Simulation summary

formula & space group & functional & specific surface energy [J/m^2] \\
\hline
(100)-oriented spinel ZnGa$_2$O$_4$ surface & Fd-3m & r2SCAN+rVV10 & 1.60 \\
(11-23)-oriented N1 O1 Ti3 surface & R3c & r²SCAN & 1.96 \\